DFT results

Cd-MOF-74 with Cd at 3 of the six metal sites and H on the linker rings by the DFT code (rVV10) => magnitude of the PH3 adsorption energy 69.3 kJ mol⁻¹, D_calc 1.38 g cm⁻³, restricting pore diameter 11 Å
Mg-MOF-74 with Ni substituted at 2 of the six metal sites and F on the linker rings by r2SCAN-D4 => magnitude of the PH3 adsorption energy 94.4 kJ mol⁻¹, magnitude of the CO2 adsorption energy 52.8 kJ mol⁻¹, LCD 11.2 Å, restricting pore diameter 9.7 Å